MACE-MPA-0 (machine-learned potential) run on rhombohedral Ru2Co4Ni in R3m finished: volume = 12.0 Å³/atom
DFT (PBEsol) run on tetragonal Nb4Ag3Au5 in I4mm finished: volume = 17.0 Å³/atom
r2SCAN meta-GGA run on cubic LuBi in Pm-3m finished: volume = 27.8 Å³/atom
MACE-MPA-0 (machine-learned potential) run on orthorhombic Ag2TiSe3 in Cmc2_1 finished: volume = 27.2 Å³/atom